{"formula": "monoclinic Ir-Rh-Cu compound Ir2Rh2Cu", "sg": "Cm", "xc": "HSE", "N(E) within ~0.2 eV of EF [states/eV per atom]": 0.748}
{"formula": "Y2HfTi3Ir4", "sg": "C222", "case": "+0.8% uniaxial strain along [100]", "xc": "GGA-PBEsol", "N(E) within ~0.2 eV of EF [states/eV per atom]": 0.966, "strain energy per atom [meV atom⁻¹]": 0.475, "σ_uniaxial (tensile > 0) [GPa]": 1.042}
{"formula": "tetragonal lutetium platinum silicide (LuPt2Si2)", "sg": "I4/mmm", "case": "in the unit cell of LuCr2Si2", "xc": "HSE", "N(E) within ~0.2 eV of EF [states/eV per atom]": 0.330}
{"formula": "trigonal C2ScSe2Y3", "sg": "P3m1", "xc": "rMS-RPBEl", "N(E) within ~0.2 eV of EF [states/eV per atom]": 0.034}
{"formula": "tetragonal molybdenum iridium silicide (Mo2IrSi3)", "sg": "P4/mmm", "xc": "PBEsol+SOC", "N(E) within ~0.2 eV of EF [states/eV per atom]": 0.624}
{"formula": "hexagonal iron monoboride", "sg": "P-6m2", "case": "(11-20) in-plane biaxial strain of +2.25%", "xc": "SCAN", "N(E) within ~0.2 eV of EF [states/eV per atom]": 0.416, "average electron speed at the Fermi level [10⁵ m/s]": 3.809, "strain energy per atom [meV atom⁻¹]": 15.77, "direction-averaged in-plane stress σip (positive for tension) [GPa]": 13.76}
{"formula": "orthorhombic Mn-Pt-Ni compound MnPtNi4", "sg": "Cmmm", "case": "ε_[100] = +0.75%, uniaxial", "xc": "HSE", "N(E) within ~0.2 eV of EF [states/eV per atom]": 0.291, "spin polarization near the Fermi level [%]": -27.11, "maximum spin magnetic moment on a single atom [Bohr magnetons]": 4.173, "strain energy per atom [meV atom⁻¹]": 0.284, "σ_uniaxial (tensile > 0) [GPa]": 0.934}
{"formula": "tetragonal tin lead silicide (Sn2PbSi)", "sg": "I-42d", "xc": "r²SCAN", "N(E) within ~0.2 eV of EF [states/eV per atom]": 0.043}
{"formula": "rhombohedral calcium nickel arsenide (Ca2Ni3As)", "sg": "R-3m", "case": "in the unit cell of Ca2Rh3As", "xc": "optB88-vdW", "N(E) within ~0.2 eV of EF [states/eV per atom]": 0.635}
{"formula": "orthorhombic Y-Ru-Pd-Zn compound Y2RuPdZn", "sg": "Imm2", "case": "in the unit cell of Y2RuNiZn", "xc": "r²SCAN", "N(E) within ~0.2 eV of EF [states/eV per atom]": 0.527}
{"formula": "rhombohedral silver gallium telluride", "sg": "R3m", "case": "in the unit cell of AgInTe2", "xc": "HSE", "N(E) within ~0.2 eV of EF [states/eV per atom]": 0.143}
{"formula": "tetragonal scandium niobium aluminum carbide (Sc2NbAlC)", "sg": "P4/mmm", "xc": "HSE12s", "N(E) within ~0.2 eV of EF [states/eV per atom]": 0.470}